When one Bi atom on free-standing graphene with a trivacancy is calculated with RPBE on r²SCAN+rVV10 geometries (remark: not checked against measurements; leaving the opening costs more), the barrier to pass through the sheet from where it lands is 3.20 eV.
We ran RPBE on r²SCAN+rVV10 geometries on single Mn atom on freestanding 1H-MoTe2 monolayer with one Te vacancy in the top Te layer (remark: not checked against measurements; the path didn't fully converge; assumes that the spin changes freely; leaving the opening costs more) and found that its barrier to pass through the sheet from where it lands (from above) is 1.67 eV and its barrier to pass through the sheet from where it lands (from below) is 1.67 eV.
When single Ti atom on unsupported 1H-phase WS2 monolayer with a W vacancy and three of the S atoms bonded to it also missing, cut from the upper face is calculated with HSE06+rVV10 on r²SCAN+rVV10 geometries (remark: not checked against measurements; leaving the opening costs more), the barrier to pass through the sheet from where it lands (from above) is 0.07 eV, the barrier to pass through the sheet from where it lands (from below) is 0.10 eV and the barrier to pass through the sheet from its deepest site is 0.16 eV.
We ran RPBE on r²SCAN+rVV10 geometries on one Zn atom on free-standing monolayer 1T-PtSe2 with one Se vacancy in the upper face (remark: not checked against measurements; assumes that the spin changes freely) and found that its barrier to pass through the sheet from where it lands (from above) is 1.19 eV and its barrier to pass through the sheet from where it lands (from below) is 0.69 eV.
When one Cr atom on defect-free freestanding single-layer 1T-TiS2 is calculated with rev-vdW-DF2 on r²SCAN+rVV10 geometries (remark: not checked against measurements; assumes that the spin changes freely), the barrier to pass through the sheet from where it lands is 1.82 eV.
We ran RPBE on r²SCAN+rVV10 geometries on one Re atom on defect-free freestanding single-layer 1T-HfS2 (remark: not checked against measurements) and found that its barrier to pass through the sheet from where it lands is 1.65 eV.
When single K atom on freestanding 1H-MoSe2 monolayer with an Se divacancy formed by removing the top and bottom Se atoms of one column is calculated with HSE06+rVV10 on r²SCAN+rVV10 geometries (remark: not checked against measurements; the highest hop lies on one face, not in the crossing; assumes that the spin changes freely), the barrier to pass through the sheet from where it lands is 3.69 eV.
We ran rev-vdW-DF2 on r²SCAN+rVV10 geometries on single Mo atom on freestanding 1H-MoS2 monolayer with an S divacancy formed by removing the top and bottom S atoms of one column (remark: not checked against measurements; assumes that the spin changes freely) and found that its barrier to pass through the sheet from where it lands is 2.47 eV.
When one Sc atom on defect-free freestanding single-layer 1T-PtS2 is calculated with HSE06+rVV10 on r²SCAN+rVV10 geometries (remark: not checked against measurements; a trap on the path costs more to leave), the barrier to pass through the sheet from where it lands is 0.90 eV.
When isolated Li atom on free-standing monolayer 1H-MoS2 containing a tilt grain boundary of misorientation angle 21.8° made of 5- and 7-membered rings with S-S homoelemental bonds is calculated with r²SCAN+rVV10 (remark: not checked against measurements), the barrier to pass through the sheet from where it lands is 1.15 eV.
When single Sn atom on suspended single-layer GaS with one V_S in the top face is calculated with r²SCAN+rVV10 (remark: not checked against measurements; from below, a trap on the path costs more to leave; assumes that the spin changes freely), the barrier to pass through the sheet from where it lands (from above) is 2.91 eV and the barrier to pass through the sheet from where it lands (from below) is 1.46 eV.
When K adatom on a free-standing 1T-SnS2 monolayer with a nearest-neighbour S divacancy across the layer, one vacancy in the top and one in the bottom face is calculated with HSE06+rVV10 on r²SCAN+rVV10 geometries (remark: not checked against measurements; the highest hop lies on one face, not in the crossing), the barrier to pass through the sheet from where it lands is 1.56 eV.
When one W atom on free-standing monolayer 1H-WSe2 with a vacancy of one W and three of its Se neighbours (cut from the upper face) is calculated with r²SCAN+rVV10 (remark: not checked against measurements; a trap on the path costs more to leave; from below, a trap on the path costs more to leave; leaving the opening costs more), the barrier to pass through the sheet from where it lands (from above) is 0.89 eV and the barrier to pass through the sheet from where it lands (from below) is 0.11 eV.
We ran rev-vdW-DF2 on r²SCAN+rVV10 geometries on one W atom on free-standing monolayer 1H-MoS2 with two S vacancies, one in each face and as close as they can be, at 2% biaxial tension (remark: not checked against measurements) and found that its barrier to pass through the sheet from where it lands is 2.09 eV.
We ran HSE06+rVV10 on r²SCAN+rVV10 geometries on one Cu atom on free-standing graphene with a divacancy whose 4 rim atoms are each terminated by one H (remark: not checked against measurements) and found that its barrier to pass through the sheet from where it lands is 1.22 eV.
When single Sn atom on freestanding 1H-MoSe2 monolayer with an Se divacancy formed by removing the top and bottom Se atoms of one column is calculated with HSE06+rVV10 on r²SCAN+rVV10 geometries (remark: not checked against measurements), the barrier to pass through the sheet from where it lands is 2.10 eV.